DFT results

gas-phase insertion pathway from NbF$_{5}$ + SiCl$_{2}$ to Nb(SiCl$_{2}$F)F$_{4}$
functional: ωB97X-D3(BJ)
Nb···F distance for the cleaved bond in the product: 3.57 Å
Mayer bond index for the cleaved Nb-F bond in the product: 0.00
length of the newly formed Nb–Si bond in the product: 2.60 Å
Mayer bond order between the newly bonded Nb and Si atoms in the product: 0.93
length of the newly formed Si–F bond in the product: 1.59 Å
Mayer bond order between the newly bonded Si and F atoms in the product: 1.19

bimolecular gas-phase exchange NbF$_{5}$ + BCl$_{3}$ → NbClF$_{4}$ + BCl$_{2}$F
functional: ωB97X-D3(BJ)
first reactant's reacting Nb–F bond length: 1.87 Å
Mayer's bond order for the reacting niobium-fluorine bond in the first-listed reactant: 0.93
q$_{Hirshfeld}$(Nb) in the first reactant: 1.16 e
d(B–Cl) of the reacting bond in the second reactant: 1.74 Å
B–Cl Mayer bond order in the second reactant (reacting bond): 1.33
Hirshfeld charge at the B center of the second reactant: 0.16 e

gas-phase NbF$_{5}$ + SiCl$_{3}$ abstraction product complex before separation into NbF$_{4}$ and SiCl$_{3}$F, doublet
functional: ωB97X-D3(BJ)
interatomic distance R(Nb-F) for the bond cleaved during the reaction: 2.46 Å
niobium-fluorine bond order from Mayer analysis for the bond that the reaction breaks: 0.11
distance between the Si and F atoms that become bonded in the reaction: 1.62 Å
Si-F Mayer bond order (bond formed by the reaction): 0.97

the reactant complex of the gas-phase protolysis NbF5 + CH3CH(CH3)OH → Nb(CH3CH(CH3)O)F4 + HF, singlet
functional: ωB97X-D3(BJ)
interatomic distance R(Nb-F) for the bond cleaved during the reaction: 1.88 Å
niobium-fluorine bond order from Mayer analysis for the bond that the reaction breaks: 0.88
interatomic distance R(H-O) for the bond cleaved during the reaction: 0.97 Å
hydrogen-oxygen bond order from Mayer analysis for the bond that the reaction breaks: 0.94
distance between the Nb and O atoms that become bonded in the reaction: 2.24 Å
Nb-O Mayer bond order (bond formed by the reaction): 0.29

gas-phase insertion pathway from NbF$_{5}$ + SiH$_{2}$ to Nb(SiH$_{2}$F)F$_{4}$
functional: ωB97X-D3(BJ)
Nb···F distance for the cleaved bond in the product: 3.57 Å
Mayer bond index for the cleaved Nb-F bond in the product: 0.00
length of the newly formed Nb–Si bond in the product: 2.60 Å
Mayer bond order between the newly bonded Nb and Si atoms in the product: 0.96
length of the newly formed Si–F bond in the product: 1.60 Å
Mayer bond order between the newly bonded Si and F atoms in the product: 1.09

saddle point for the gas-phase NbF$_{5}$ + HCl → NbClF$_{4}$ + HF protonolysis reaction, singlet path
functional: ωB97X-D3(BJ)
breaking Nb–F bond length: 2.08 Å
breaking-bond Nb-F MBO: 0.49
breaking H–Cl bond length: 1.52 Å
breaking-bond H-Cl MBO: 0.52
bond-forming Nb···Cl distance: 2.58 Å
Mayer bond order (MBO) of the Nb–Cl bond being formed: 0.59

the reactant complex of the gas-phase protolysis NbF5 + HN(CH3)2 → Nb(N(CH3)2)F4 + HF, singlet
functional: ωB97X-D3(BJ)
interatomic distance R(Nb-F) for the bond cleaved during the reaction: 1.88 Å
niobium-fluorine bond order from Mayer analysis for the bond that the reaction breaks: 0.90
interatomic distance R(H-N) for the bond cleaved during the reaction: 1.02 Å
hydrogen-nitrogen bond order from Mayer analysis for the bond that the reaction breaks: 0.94
distance between the Nb and N atoms that become bonded in the reaction: 2.33 Å
Nb-N Mayer bond order (bond formed by the reaction): 0.41